Simulation summary

Ba,Nb-codoped polar orthorhombic HfO2 (Pca2₁) with 6.25% Ba and 12.5% Nb on the cation sites, zero stress, single Hf26Nb4Ba2O64 SQS cell, homogeneous polarization switching with polar and spacer layers interchanged by r2SCAN+rVV10 (remark: this method missed its lab check; real films switch at far lower fields) -> intrinsic coercive field from the path's steepest slope (forward) 11.0 MV/cm, intrinsic coercive field from the path's steepest slope (backward) 10.1 MV/cm
wurtzite AlN with Zn on 8.33% of the cation sites and Ti on 8.33% of the cation sites, (0001) film at +3% biaxial strain, one quasi-random Al40Zn4Ti4N48 cell, uniform polarization reversal through the layered hexagonal structure by r2SCAN+rVV10 (remark: this method missed its lab check; real films switch at far lower fields) -> intrinsic coercive field from the path's steepest slope (forward) 18.1 MV/cm, intrinsic coercive field from the path's steepest slope (backward) 17.5 MV/cm
Ca/Zr co-substituted wurtzite GaN with cation-site fractions of 16.7% Ca and 16.7% Zr, (0001) film, +2% biaxial strain, Ga32Ca8Zr8N48 SQS cell, homogeneous polarization switching via the h-BN-like structure by DFT-LDA (remark: the same calculation in r2SCAN+rVV10 missed its lab check; real films switch at far lower fields) -> intrinsic coercive field from the path's steepest slope (forward) 20.3 MV/cm, intrinsic coercive field from the path's steepest slope (backward) 20.5 MV/cm
polar orthorhombic (Pca21) ZrO2 with N on 3.12% of the anion sites and compensating vacancies on 1.56% of the O sites, (001) film at 0% biaxial strain, Zr32O61N2 cell, uniform polarization reversal with oxygen crossing the cation planes, through Pbcm by r2SCAN+rVV10 (remark: this method missed its lab check; real films switch at far lower fields) -> intrinsic coercive field from the path's steepest slope (forward) 15.6 MV/cm, intrinsic coercive field from the path's steepest slope (backward) 14.6 MV/cm
polar orthorhombic ZrO2 (space group Pca2_1) with 6.25% of the cations replaced by Ta and 3.12% of the anions replaced by N, unstressed, one Zr30Ta2O62N2 SQS, uniform polarization inversion, SA-type oxygen displacement across the cation planes, Pbcm structure on the path by r2SCAN meta-GGA (remark: the same calculation in r2SCAN+rVV10 missed its lab check; real films switch at far lower fields) -> intrinsic coercive field from the path's steepest slope (forward) 14.7 MV/cm, intrinsic coercive field from the path's steepest slope (backward) 14.2 MV/cm
w-GaN:Cr with Cr at 16.7% of cation sites, unstressed, one Ga40Cr8N48 SQS, uniform polarity inversion across the flat-layer hexagonal state by r2SCAN meta-GGA (remark: the same calculation in r2SCAN+rVV10 missed its lab check; real films switch at far lower fields) -> intrinsic coercive field from the path's steepest slope (forward) 33.6 MV/cm, intrinsic coercive field from the path's steepest slope (backward) 33.2 MV/cm
polar orthorhombic (Pca21) ZrO2 with Sr on 3.12% of the cation sites, compensating vacancies on 1.56% of the O sites and uncompensated vacancies on 3.12% of the O sites, stress-free, one quasi-random Zr31SrO61 cell, uniform polarization reversal with oxygen crossing the cation planes, through Pbcm by r2SCAN meta-GGA (remark: the same calculation in r2SCAN+rVV10 missed its lab check; real films switch at far lower fields) -> intrinsic coercive field from the path's steepest slope (forward) 14.2 MV/cm, intrinsic coercive field from the path's steepest slope (backward) 13.6 MV/cm
Pca2₁ ZrO2 with 6.25% Ho on cation sites, compensated by vacancies on 1.56% of O sites, unstressed, one Zr30Ho2O63 SQS, uniform polarization inversion, SA-type oxygen displacement across the cation planes, Pbcm structure on the path by r2SCAN meta-GGA (remark: the same calculation in r2SCAN+rVV10 missed its lab check; real films switch at far lower fields) -> intrinsic coercive field from the path's steepest slope (forward) 16.0 MV/cm, intrinsic coercive field from the path's steepest slope (backward) 15.0 MV/cm
polar orthorhombic (Pca21) HfO2 with Sc on 6.25% of the cation sites and compensating vacancies on 1.56% of the O sites, (001) film at -1% biaxial strain, one quasi-random Hf30Sc2O63 cell, uniform polarization reversal through the tetragonal structure by r2SCAN+rVV10 (remark: this method missed its lab check; real films switch at far lower fields) -> intrinsic coercive field from the path's steepest slope (forward) 16.1 MV/cm, intrinsic coercive field from the path's steepest slope (backward) 15.2 MV/cm
Al,V-codoped polar orthorhombic HfO2 (Pca2₁) with 6.25% Al and 6.25% V on the cation sites, unstressed, one Hf28Al2V2O64 SQS, uniform polarization inversion, SA-type oxygen displacement across the cation planes, Pbcm structure on the path by r2SCAN meta-GGA (remark: the same calculation in r2SCAN+rVV10 missed its lab check; real films switch at far lower fields) -> intrinsic coercive field from the path's steepest slope (forward) 13.2 MV/cm, intrinsic coercive field from the path's steepest slope (backward) 15.2 MV/cm
polar orthorhombic (Pca21) ZrO2 with Al on 6.25% of the cation sites and compensating vacancies on 1.56% of the O sites, with the dopants filling adjacent cation planes in turn, normal to the polar phase's b axis, stress-free, Zr30Al2O63 cell, uniform polarization reversal through the tetragonal structure by DFT (PBEsol) (remark: the same calculation in r2SCAN+rVV10 missed its lab check; real films switch at far lower fields) -> intrinsic coercive field from the path's steepest slope (forward) 5.5 MV/cm, intrinsic coercive field from the path's steepest slope (backward) 7.7 MV/cm
wurtzite GaN with Gd on 33.3% of the cation sites, (0001) film at -2% biaxial strain, one quasi-random Ga32Gd16N48 cell, uniform polarization reversal through the layered hexagonal structure by DFT (PBEsol) (remark: the same calculation in r2SCAN+rVV10 missed its lab check; real films switch at far lower fields) -> intrinsic coercive field from the path's steepest slope (forward) 36.1 MV/cm, intrinsic coercive field from the path's steepest slope (backward) 35.7 MV/cm
Y,V-codoped polar orthorhombic HfO2 (Pca2₁) with 9.38% Y and 9.38% V on the cation sites, unstressed, one Hf26Y3V3O64 SQS, uniform polarization inversion, SA-type oxygen displacement across the cation planes, Pbcm structure on the path by r2SCAN+rVV10 (remark: this method missed its lab check; real films switch at far lower fields) -> intrinsic coercive field from the path's steepest slope (forward) 14.5 MV/cm, intrinsic coercive field from the path's steepest slope (backward) 14.3 MV/cm
polar orthorhombic (Pca21) Hf0.5Zr0.5O2 with Ge on 3.12% of the cation sites and Ce on 3.12% of the cation sites, stress-free, one quasi-random Hf15Zr15GeCeO64 cell, uniform polarization reversal through the tetragonal structure by DFT-LDA (remark: the same calculation in r2SCAN+rVV10 missed its lab check; real films switch at far lower fields) -> intrinsic coercive field from the path's steepest slope (forward) 11.6 MV/cm, intrinsic coercive field from the path's steepest slope (backward) 10.1 MV/cm
Mg/Si co-substituted wurtzite GaN with cation-site fractions of 8.33% Mg and 8.33% Si, (0001) film, -2% biaxial strain, Ga40Mg4Si4N48 SQS cell, homogeneous polarization switching via the h-BN-like structure by r2SCAN meta-GGA (remark: the same calculation in r2SCAN+rVV10 missed its lab check; real films switch at far lower fields) -> intrinsic coercive field from the path's steepest slope (forward) 49.8 MV/cm, intrinsic coercive field from the path's steepest slope (backward) 51.3 MV/cm
polar orthorhombic HfO2 (space group Pca2_1) with 6.25% of the cations replaced by Y and 3.12% of the anions replaced by H, stress-free, one Hf30Y2O62H2 SQS, homogeneous ferroelectric reversal along the tetragonal-mediated path by r2SCAN meta-GGA (remark: the same calculation in r2SCAN+rVV10 missed its lab check; real films switch at far lower fields) -> intrinsic coercive field from the path's steepest slope (forward) 16.2 MV/cm, intrinsic coercive field from the path's steepest slope (backward) 14.6 MV/cm